Simulation summary

We ran rev-vdW-DF2 on *Al(C2H5)3 decomposition to *Al(C2H5)2 + *C2H5 over the Al-terminated (001) facet of θ-phase CuAl2 with C2H5 preadsorbed at 6.2 nm⁻² (lateral cell area: 1.46 nm²) (remark: this method missed its lab check on clean surfaces' barriers; the surface itself rearranges; the layer rearranges into a higher form than its reference, and a lower one may exist) and found that its barrier height from the adsorbed reactant to the transition state is 2.24 eV and its transition-state energy referenced to the vapour-phase reactant is 1.63 eV. When CH2C(O)CHC(CH2)O* → CH2C(O)CHC(CH)O* + H* on Ru(10-11) is calculated with optB88-vdW//rev-vdW-DF2 (remark: the same calculation in rev-vdW-DF2 missed its lab check), the barrier height from the adsorbed reactant to the transition state is 0.98 eV. When CO(ads) → C(ads) + O(ads) on Co(0001) is calculated with r²SCAN+rVV10//rev-vdW-DF2 (remark: the same calculation in rev-vdW-DF2 missed its lab check), the barrier height from the adsorbed reactant to the transition state is 2.39 eV and the transition-state energy referenced to the vapour-phase reactant is 0.70 eV. When CN* → C* + N* on Si/Ti-terminated Ti5Si3(0001) is calculated with rev-vdW-DF2 (remark: this method missed its lab check; the program warned about an electronic state), the barrier height from the adsorbed reactant to the transition state is 1.56 eV. When the reaction HCO* → CH* + O* on Al-terminated Al3Ta(110) is calculated with optB88-vdW//rev-vdW-DF2 (remark: the same calculation in rev-vdW-DF2 missed its lab check), the barrier height from the adsorbed reactant to the transition state is 0.04 eV. We ran r²SCAN+rVV10//rev-vdW-DF2 on the reaction SiCl3I* → SiCl2I* + Cl* on Si-terminated C54-TiSi2(111) (remark: the same calculation in rev-vdW-DF2 missed its lab check) and found that its barrier height from the adsorbed reactant to the transition state is 0.62 eV and its transition-state energy referenced to the vapour-phase reactant is 0.15 eV. When MoF3* dissociation to MoF2* + F* over the hexagonal MoSi2(10-11) surface with Si termination is calculated with r²SCAN+rVV10//rev-vdW-DF2 (remark: the same calculation in rev-vdW-DF2 missed its lab check; the surface itself rearranges; a bond is so stretched that an adsorbate may be little more than its pieces; the saddle has no imaginary mode on a rigid slab; the barrier may be too low, as DFT didn't follow the whole path; the barrier may be far too high, as the path may not begin at the reactant's lowest pose; the path may not begin at the reactant's pose), the barrier height from the adsorbed reactant to the transition state is 0.91 eV. When CH3C(O)CHC(O)CH2O* → CH3C(O)CHC(CH2)O* + O* on Cu(111) is calculated with RPBE//rev-vdW-DF2, the barrier height from the adsorbed reactant to the transition state is 1.03 eV.